{"formula": "rhombohedral In3Te4", "sg": "R-3m", "case": "under biaxial strain of +2.4% in the (0001) plane", "xc": "LDA", "cell volume per atom [Å^3/atom]": 30.0}
{"formula": "orthorhombic NbTi3O8", "sg": "Cmmm", "xc": "PBEsol", "cell volume per atom [Å^3/atom]": 10.7}
{"formula": "cubic Ag2Ni2OF6", "sg": "Fd-3m", "xc": "PBE+U", "cell volume per atom [Å^3/atom]": 12.4}
{"formula": "Al6PAs5", "sg": "Pm", "case": "-1.5% biaxial strain in the (001) plane", "xc": "LDA", "hole effective mass mh* harmonically averaged over directions [mₑ]": 0.252}
{"formula": "Cs2LiAsI6", "sg": "P4/mmm", "xc": "PBE+D3(BJ)", "mean density of states in a window of roughly ±0.2 eV centred on EF [states/eV per atom]": 0.349}
{"formula": "hexagonal ScN", "sg": "P6_3mc", "case": "fixed InN cell", "xc": "PBE", "Voigt–Reuss–Hill shear modulus [GPa]": 51.53, "Hill-averaged Young's modulus [GPa]": 129.6, "elastic modulus C11 [GPa]": 170.3, "elastic modulus C12 [GPa]": 66.56, "elastic modulus C13 [GPa]": 55.58}
{"formula": "orthorhombic Ta2O5", "sg": "Pmm2", "case": "under biaxial strain of +0.8% in the (001) plane", "xc": "LDA", "effective mass of electrons [mₑ]": 0.55}
{"formula": "trigonal YCu2InO4", "sg": "P-3m1", "xc": "MACE-MPA-0 (machine-learned potential)", "remark": "without LO-TO splitting", "top zone-centre optical mode [cm^-1]": 672}
{"formula": "LiNbO3", "sg": "C2/m", "case": "+1% biaxial strain in the (001) plane, other dimensions held", "xc": "PBE", "computed minimum direct band gap [eV]": 3.631, "expt.": "unstrained LiNbO3 (R3c): smallest direct gap = 3.8 eV (single crystal, optical absorption)"}
{"formula": "SnS", "case": "sheet", "xc": "PBEsol", "unit cell dimension a [Å]": 4.035, "b-axis lattice constant [Å]": 4.090, "average nearest-neighbor distance ⟨dNN⟩ [Å]": 2.557, "height difference Δz between the highest and lowest atoms [Å]": 2.840, "shortest S–neighbor distance in the first coordination shell [Å]": 2.557, "longest center-to-vertex distance in the S coordination polyhedron [Å]": 3.006}
{"formula": "orthorhombic Pr11Mn4Hg9", "sg": "Cmmm", "xc": "PBE", "cell volume per atom [Å^3/atom]": 26.7}
{"formula": "rocksalt SnAs", "sg": "Fm-3m", "xc": "PBEsol", "bulk elastic modulus [GPa]": 74}